Calculated properties

crystal; space group; system; functional; remark; result
pristine Al(111); -; ordered monolayer of the alkyne C6H10 (R-C≡CH → RCC* + ½ H2, R = butyl), grafting density 4.84 molecules/nm², 1 per simulation cell; rev-vdW-DF2; "this kind of calculation missed its lab check; such changes were mostly too negative; a thicker slab binds a little more weakly"; ΔΦ -1.39 eV
amorphous ternary oxide containing indium and gallium in a mole ratio of 1 to 2; -; O atom (bonded to 3 Ga at 1.83 to 1.93 Å), pristine, quenched model 5; LAK on r2SCAN geometries; "such values missed their lab check; a learned potential made the glass"; ¹⁷O C_Q 5.97 MHz
a free-standing (-111) film of 6 cation layers cut from monoclinic (P21/c) ZrO2; -; with 2 H2O taken up on each face, doped with 2 Al for Zr and 1 O vacancy per 44 Å² cell, dopants in the middle layers; r2SCAN on r2SCAN+rVV10 geometries; not checked against measurements; E_sol (α-Al2O3 and m-ZrO2 references) 1.454 eV per Al
bare Mo(110) surface; -; band of the bend of SiH bonded to four Mo (2 modes per cell) at the reacting site after the step SiH2* → SiH* + H* (earlier: SiH4 dissociates at its bond to H, then the fragment gives H to the face), 1.1 nm² surface cell; PBEsol; "not checked against measurements; the product may have lower forms"; per-cell infrared absorption intensity for light polarized normal to the surface 0.0 km/mol
amorphous multicomponent oxide with In, Ga and Zn cations in a mole ratio of 5:1:6; -; "In atom (bonded to 5 O; to 6 O without the defect; 3.91 Å from the defect) at interstitial H (charge -1; as a hydroxyl; nearest metals Zn at 2.3 Å, Zn at 2.4 Å, Zn at 2.5 Å, In at 2.5 Å and Zn at 2.8 Å)"; HSE06 on r2SCAN geometries; "such values missed their lab check, which had only other elements; a learned potential made the glass; it may ionize in a larger cell; metals trap two of the electrons, and in HSE06 such forms are almost never as stable as charge +1; the sign means little, as η is near 1"; QCC C_Q for In-115 161 MHz
Al(CH3CH(CH2)CH3)2I adsorbed on Al/Cu-terminated η2-CuAl(001) (axes b < c < a); -; -; rev-vdW-DF2; this method missed its lab check on binding energies; "harmonic ΔG_ads at 200 °C, 10 Pa -0.48 eV; harmonic ΔG_ads at 300 °C, 10 Pa -0.18 eV; harmonic ΔG_ads at 400 °C, 10 Pa 0.12 eV"
Ge; -; (F(i)–Si(Ge)) defect complex, at the measured lattice, charge +1, C1 symmetry, local vibrational mode: the 4th highest of 4; r2SCAN; -; "harmonic wavenumber 330 cm-1; harmonic vibrational frequency with silicon-30 substituted for the defect's silicon-28 atom 325 cm-1"
sinoite (Si2N2O); -; Cu(Si) defect, net magnetization 1 μB (q = -2), 0 μB (q = -3); HISS + one-dimensional multiphonon theory with HSE06 coupling; "the repulsion is overstated; depends on where the coupling is taken; such values missed their lab check badly, and real capture can be far faster"; electron capture cross-section σn at 300 K via direct multiphonon emission, defect charge q = -2 before capture 1.1e-21 cm²
amorphous ternary oxide containing gallium and zinc in a mole ratio of 1 to 2; -; "Zn atom (bonded to 4 O; 3.33 Å from the defect) at an O vacancy holding one H (charge +1; as H on metal; the missing O was bonded to 4 Zn; nearest metals Zn at 1.7 Å, Zn at 1.9 Å, Zn at 2.1 Å, Zn at 2.4 Å and Zn at 3.4 Å)"; r2SCAN; "not checked against measurements; a learned potential made the glass; without the cell's charged background, about 0.2 eV higher per unit of positive charge; with the core hole its sign may differ"; "initial-state Zn 1s core-level shift (CLS) from the mean Zn binding energy in the defect-free film -0.10 eV; Zn 1s BE shift (initial state only, same atom, defective minus pristine) -0.10 eV"
ZrSi2; Cmcm; C49 structure, axes c < a < b, in shear on (010) along [100], other stresses relaxed; PBEsol; -; "true shear stress τ at γ = 1.4% 1.67 GPa; true shear stress τ at γ = 3.5% 4.13 GPa; true shear stress τ at γ = 7% 7.98 GPa; true shear stress τ at γ = 10.5% 11.3 GPa; true shear stress τ at γ = 14% 13.9 GPa; true shear stress τ at γ = 17.5% 15.7 GPa"
bilayer of ZrSSe (S-Zr-Se from the bottom) on SnS2 in AbC AcB stacking; -; atomic planes listed from the bottom, A/B/C for anions, layers strained to share one in-plane unit cell; LDA; not checked against measurements; "VBM energy with the top-side vacuum level set to zero -5.891 eV; E_CBM − E_vac (top side) -5.630 eV"
bare Cu(111); -; "surface Cu atom (bonded to 9 Cu, and to O of the adsorbate; 0.1 Å above the adsorbate-free surface's top heavy atom; one of 4 alike) beside the adsorbed product of the step O2 → O* + O* (O2 dissociates at its O-O bond), coverage 1.14 per nm²"; r2SCAN ΔSCF on r2SCAN+rVV10 geometries; the product may have lower forms; "EB(Cu 2p3/2) (EF = 0, calibrated to one experimental line) 932.38 eV; Cu 2p3/2 chemical shift referenced to the substrate's own Cu 2p3/2 line -0.43 eV; Cu 2p3/2 initial-state shift vs. the substrate line -0.15 eV; final-state contribution to the Cu 2p3/2 core-level shift relative to the substrate peak -0.28 eV"
heavily H-doped In2O3 (Ia-3) with 1.04% substitution on the O sublattice (4.8×10²⁰ cm⁻³); -; periodic dopants in the neutral charge state, lattice vectors of the r2SCAN-relaxed undoped host, spin-orbit effects omitted; LAK on r2SCAN geometries; not checked against measurements; EF relative to the CB edge 0.748 eV
conversion of adsorbed CH3CH2OH to adsorbed CH3CHOH plus adsorbed hydrogen on Ru(0001) covered beforehand by 0.6 p-cymene per nm²; -; 1.59 nm² cell, cymene: p-cymene; RPBE//rev-vdW-DF2; -; "forward activation barrier from the adsorbed reactant 0.84 eV; Ea,rev (from separately adsorbed products) 0.67 eV"
amorphous multicomponent oxide with In, Ga and Zn cations in a mole ratio of 4:2:3; -; "O atom (bonded to 2 In and 1 Ga; 3.76 Å from the defect) at an O vacancy with one H 2.7 Å away (charge -1; as H on metal; the missing O was bonded to 1 In, 1 Ga and 1 Zn; the metals nearest to the vacant site are Zn at 1.8 Å, In at 1.8 Å, In at 2.8 Å, In at 2.9 Å and Ga at 3.1 Å)"; r2SCAN; "such values missed their lab check; a learned potential made the glass; metals trap two of the electrons, and in HSE06 such forms are almost never as stable as charge +1"; "¹⁷O C_Q 6.13 MHz; η (EFG) 0.45"
gas-phase dissociative ionization e⁻ + YCl2(SMe) → YCl2 + SMe⁺ (rearranged) + 2 e⁻; -; -; r2SCAN-D4//ωB97X-D3(BJ); not checked against measurements; reaction threshold energy from thermochemistry at 0 K 11.68 eV
amorphous multicomponent oxide with In, Ga and Zn cations in a mole ratio of 5:1:3; -; "O atom (bonded to 3 In and 1 Zn; 3.73 Å from the defect) at interstitial H (charge -1; as H on metal; nearest metals Zn at 1.7 Å, In at 1.9 Å, Zn at 2.6 Å, In at 3.2 Å and In at 3.3 Å)"; LAK on r2SCAN geometries; "such values missed their lab check; a learned potential made the glass; usually not the lowest form at this charge; includes a lasting rearrangement of the glass; the sign means little, as η is near 1"; ¹⁷O C_Q -2.64 MHz
Si; -; B(i) defect, q = -1, defect density 1×10²⁰ cm⁻³, without phonon-carrier scattering; PBEsol (partly with r2SCAN force constants) + T-matrix and Boltzmann transport; "the same calculation in r2SCAN missed its lab check on dopants that give free carriers; rough, as its electronic state depends on the k-points; sensitive to a small gap between the defect's levels"; κL (300 K, massless defect, IFC perturbation only) 57.7 W m⁻¹ K⁻¹
the gas-phase dissociative ionization e⁻ + SbCl2(NHtBu) → SbCl(NHtBu) + Cl⁺ + 2 e⁻; -; -; r2SCAN-D4//ωB97X-D3(BJ); not checked against measurements; reaction threshold energy from thermochemistry at 0 K 16.55 eV
chlorinated m-HfO2(-111), Cl areal density 9.2 × 10¹⁴ cm⁻²; -; reaction Hf(CH3COO)3* + Cl* + CH3COOH(g) → Hf(CH3COO)4* + HCl(g) at a top Hf atom (originally bonded to 4 O and 3 Cl), 1.31 nm² supercell; r2SCAN+rVV10; "not checked against measurements; includes the strain of a crowded layer; may include a rearrangement of the surface"; reaction energy for uptake of the ligand -0.39 eV
amorphous multicomponent oxide with In, Ga and Zn cations in a mole ratio of 1:1:2; -; "O atom (bonded to 1 In, 1 Ga and 2 Zn; 3.08 Å from the defect) at an O vacancy holding two H (charge 0; as two H on metals; the missing O was bonded to 2 In and 2 Zn; nearest metals Zn at 1.8 Å, In at 2.2 Å, In at 2.4 Å, Zn at 2.6 Å and Ga at 3.3 Å)"; r2SCAN; "such values missed their lab check; a learned potential made the glass"; "¹⁷O C_Q -1.66 MHz; η (EFG) 0.56"
SiH3CH3* → SiH2CH3* + H* on Si-terminated C54-TiSi2(111) with 5.9 I/nm² preadsorbed; -; supercell area of 1.36 nm²; r2SCAN+rVV10//rev-vdW-DF2; "the same calculation in rev-vdW-DF2 missed its lab check on clean surfaces' barriers; the surface itself rearranges; the layer has a lower arrangement that the search missed; the layer rearranges into a higher form than its reference, and a lower one may exist"; Ea,rev (from separately adsorbed products) 0.83 eV
hexagonal GeO2; -; Au(Ge) defect; HSE06; -; "ZPL position for electron capture by a center of charge 0 3.24 eV; lattice relaxation energy for electron capture by the 0 charge state 0.98 eV; avg. phonon energy (e⁻ capture at q = 0) 72 meV; S (Huang–Rhys, lower bound) for e⁻ capture at q = 0 13.7; classical activation energy for non-radiative electron capture by a centre of charge 0 1.29 eV; photoluminescence peak energy for radiative recombination of a conduction-band electron with the defect in charge state 0 2.25 eV"
the product complex of the gas-phase protolysis Sc(N(CH3)2)3 + HCOOH → Sc(N(CH3)2)2(HCOO) + HN(CH3)2; -; singlet; ωB97X-D3(BJ); -; "Sc–N distance (bond broken in the reaction) 2.31 Å; Sc-N Mayer bond order (bond broken by the reaction) 0.35; H–O distance (bond broken in the reaction) 4.42 Å; H-O Mayer bond order (bond broken by the reaction) 0.00; scandium–oxygen distance for the bond that the reaction forms 2.22 Å; Mayer bond order (MBO) of the Sc–O bond created during the reaction 0.91"
heavily S-doped AlN (P6₃mc) at a doping level of 6.7×10²⁰ cm⁻³ (1.39% of N replaced); -; neutral dopant superlattice, lattice fixed at the undoped r2SCAN value, Cs site, without SOC; LAK on r2SCAN geometries; "not checked against measurements; other states lie between the host-like edges"; theoretical bandgap shift upon doping, measured between the host-like band edges 0.044 eV
the reaction Si3H8* → SiH3SiH2SiH2* + H* on Si-terminated MnP-type RhSi(011) (axes b < a < c) precovered with 4.4 PF3 per nm²; -; 1.58 nm² cell; r2SCAN+rVV10//rev-vdW-DF2; "the same calculation in rev-vdW-DF2 missed its lab check on clean surfaces' barriers; the saddle has no imaginary mode on a rigid slab; the clean surface was searched harder than the layer; it binds differently on the clean surface; the top lies below the separated reactants or products"; transition-state destabilisation relative to the clean surface, both energies referenced to the gas (positive = less stable) 0.84 eV
alpha-Al2O3; -; (Zn(Al)–Si(Al)) defect complex, ground-state configuration in each charge state; HSE06; not checked against measurements; "algebraically smallest eigenvalue of Pij, the elastic dipole tensor, in the 0 charge state (positive if the crystal expands) 2.9 eV; intermediate eigenvalue of the elastic dipole tensor in charge state 0 (positive for lattice expansion) 3.3 eV; largest principal value of the elastic dipole tensor in charge state 0 (positive for lattice expansion) 3.3 eV"
Mo substituting for Al at the Σ5 (310)[001] symmetric tilt grain boundary in L12 Al3Sc; -; substituting on the most compressed Al site, one solute atom per 1.06 nm²; r2SCAN; not checked against measurements; energy change on moving the solute from a substitutional site in bulk Al3Sc to the segregation site 0.05 eV
4H-SiC; P63mc; Mg on Si's site next to Si on C's site, 4H polytype, charge +3, spin 1/2, on the quasi-cubic site of C and the quasi-cubic site of Si, about Cs symmetry, nucleus: Si with 3 C at 1.86 to 1.89 Å, 3.25 Å from the atom with the most spin; r2SCAN on HSE06 geometries; -; Voronoi spin population of the atom -0.029 electrons
2H-MoTe2; -; Pb(Mo) defect, optimal growth conditions for doping, Pb at -0.97 eV and Mo at -0.92 eV on a chemical-potential scale where the pure elements are 0; r2SCAN+rVV10 with HSE06 band edges; not checked against measurements; "formation energy in the +1 charge state with the Fermi level at the valence band maximum 3.50 eV; formation energy in the 0 charge state with the Fermi level at the valence band maximum 3.84 eV; formation energy in the -1 charge state with the Fermi level at the valence band maximum 4.61 eV; formation energy in the -2 charge state with the Fermi level at the valence band maximum 5.68 eV; defect formation energy at mid-gap 3.84 eV"
gas-phase dissociation Pt(CO)2(thf) → Pt(CO)(thf) + CO; -; thf: tetrahydrofuran; ωB97M-V//ωB97X-D3(BJ); not checked against measurements; bond dissociation energy (BDE) at 0 K 0.76 eV
bilayer of α-In2Se3-type In2S3 (fourfold side down) on α-In2Se3-type In2S3 (fourfold side up) with its upper layer shifted 5/12 of the cell's long diagonal from AcBbA AbBcA stacking; -; at +4% biaxial strain, sites lettered from the bottom, anions in capitals, AcBbA BcCaB is at 1/3; r2SCAN+rVV10; not checked against measurements; "energy referenced to the AcBbA BcCaB stacking sequence 14.57 meV per unit cell; spacing of the atomic planes bounding the van der Waals gap 3.000 Å; potential step ΔV (upper minus lower vacuum) 50.0 mV"